{"formula": "gaseous CrO2(NMe2)2", "case": "name: bis(dimethylamido)dioxochromium", "xc": "ωB97M-V//ωB97X-D3(BJ)", "Cr 3d contribution to the orbital occupied by the extra electron at the optimized anion geometry [%]": 57, "O 2p contribution to the orbital occupied by the extra electron at the optimized anion geometry [%]": 17, "N 2p contribution to the orbital occupied by the extra electron at the optimized anion geometry [%]": 16, "added-electron orbital character not attributable to occupied free-atom shells (geometry-optimized anion) [%]": 4, "r_rms (added-electron orbital, anion at its optimized geometry) [Å]": 1.5}